PET-OMAD-S+D3(BJ) (machine-learned potential) gives BiSbTe3 (R-3m) (+3% uniaxial strain along [1-100]) a strain energy Es of 2.270 meV atom⁻¹ and a uniaxial normal stress (compression negative) of 0.772 GPa.
SevenNet-0 (machine-learned potential) predicts that ordered Sn0.5Si0.5O2 (Cc) (uniaxial strain ε = -1% along [100]) has a strain energy Es of 0.154 meV atom⁻¹ and a uniaxial normal stress (compression negative) of -0.221 GPa.